[PBEsol] orthorhombic Zr4CN3 [Pmmm, No. 47]: ΔH_f = -1.74 eV per atom
[RPBE+D3] InGaSeTe [R3m]: ΔH_f = -0.48 eV per atom
[PET-MAD-S 1.6 (machine-learned potential)] rhombohedral Li4AgBr5 (lithium silver bromide) [R-3m, No. 166]: ΔH_f = -1.58 eV per atom
[SevenNet-l3i5 (machine-learned potential)] rhombohedral Os4GeSi3 [R3, No. 146]: ΔH_f = -0.26 eV per atom
[PBE] Sr-fresnoite (TiSr2Si2O8): ΔH_f = -2.94 eV per atom
[PBEsol] monoclinic Zn4S3Te [Cm, No. 8]: ΔH_f = -0.66 eV per atom
[PBE] In4AsP3 [Cc]: ΔH_f = -0.23 eV per atom
[PBE] β-SnS [Cmcm] (remark: doubtful: it includes the strain energy of another functional's geometry): ΔH_f = -0.44 eV per atom [measured: SnS (Pnma): formation enthalpy -100 kJ/mol (298 K)]
[MACE-MPA-0 (machine-learned potential)] tetragonal SnCdO2 (tin cadmium oxide) [P4mm, No. 99] (remark: doubtful: it includes the strain energy of another functional's geometry): ΔH_f = -1.13 eV per atom
[PBE] orthorhombic Sr2Mn3P4 (strontium manganese phosphide) [Ibam, No. 72]: ΔH_f = -0.74 eV per atom
[PET-OMat-S (machine-learned potential)] monoclinic In3BN4 [Pm, No. 6]: ΔH_f = 0.06 eV per atom
[PBE] orthorhombic Cu3CS [Pmmm, No. 47]: ΔH_f = 0.58 eV per atom
[SCAN] monoclinic Ni3PdSiGe3 [Pm, No. 6] (remark: doubtful: it includes the strain energy of another functional's geometry): ΔH_f = -0.41 eV per atom
[SevenNet-l3i5 (machine-learned potential)] Ca2Zr2SSe5 [Amm2]: ΔH_f = -1.36 eV per atom
[PBEsol] VCoSi [P-62m]: ΔH_f = -0.60 eV per atom
[MACE-MPA-0 (machine-learned potential)] tetragonal Ca4BiAs (calcium bismuth arsenide) [I4mm, No. 107]: ΔH_f = -0.82 eV per atom